Computed values

| compound | symmetry | case | functional | remark | result |
|---|---|---|---|---|---|
| reaction Mo((CH3)3CN)2(N(CH3)2)2* → Mo((CH3)3CN)(N(CH3)2)2* + (CH3)3CN* on Mo(110) | - | - | rev-vdW-DF2 | this method puts whole depositions too far uphill | ΔE of reaction with adsorbates at infinite separation -1.69 eV |
| amorphous In-Ga-Zn oxide (In:Ga:Zn = 1:1:2) | - | Zn atom (bonded to 4 O; 3.78 Å from the defect) at an O vacancy holding one H (charge -1; as H on metal; the missing O was bonded to 1 In, 1 Ga and 2 Zn; nearest metals In at 1.7 Å, In at 2.1 Å, Zn at 2.2 Å, Ga at 2.7 Å and Zn at 3.2 Å) | r2SCAN meta-GGA | such values missed their lab check; a learned potential made the glass; metals trap two of the electrons, and in HSE06 such forms are almost never as stable as charge +1; includes a lasting rearrangement of the glass | ⁶⁷Zn NQCC (C_Q) -24.2 MHz; electric field gradient asymmetry parameter 0.50 |
| aqueous conversion of [Mg(C6H5O7)(H2O)3]⁻ (octahedral, singlet, ligand bound by 1 alcohol OH and 2 carboxyl O, protonated at coordinated alcohol O) to [Mg(C6H5O7)(H2O)4]⁻ (octahedral, singlet, ligand bound by 1 alcohol OH and 1 carboxyl O, protonated at coordinated alcohol O) | - | balanced by liquid water; ligand, in any protonation state: citrate | PBE0-D3(BJ)/SMD//B3LYP-D4 with no outer waters | not checked against measurements | Gibbs energy change under standard-state conditions at 25 °C 20.9 kJ/mol |
| wurtzite zinc oxide | P6₃mc, hexagonal | vacancy–copper complex (VO–CuZn), charge +2, spin 1/2, about Cs symmetry, nucleus: Cu with 3 O at 1.85 to 1.89 Å, part of the defect and with the most spin | r2SCAN on HSE06 geometries | - | integrated spin magnetization in the atom's Voronoi volume 0.618 electrons |